Calculated properties

r2SCAN+rVV10 gives RuO4 adsorbed on bare Ir(111) surface (1.02 nm² cell) (remark: a lower, reacted state exists) a minimum interatomic distance between O of the adsorbed molecule and Ir of the substrate surface of 1.89 Å, a minimum interatomic distance between Ru of the adsorbed molecule and Ir of the substrate surface of 2.56 Å, a maximum Ru-O bond strain in the molecule on adsorption of 14 % and a net QTAIM (Bader) charge of the adsorbed species of -1.19 e.